reaction Ni(tmeda)Cl2* → Ni(CH3N(CH2)CH2CH2N(CH3)CH3)Cl2* + H* on Al/Ni-terminated NiAl(110) precovered with 7.3 CH3 per nm², 1.64 nm² cell, tmeda: tetramethylethylenediamine | harmonic transition-state theory on r2SCAN+rVV10//rev-vdW-DF2 (remark: the same calculation in rev-vdW-DF2 missed its lab check on clean surfaces' barriers; any barrier to entering the layer is left out; may be too fast, as any rise to the separated fragments isn't counted; may be bound too weakly, as this method favours another spin; further bonds break past the saddle) | decadic logarithm of the reactive sticking coefficient at 300 °C in the absence of blocking by the layer: -7.2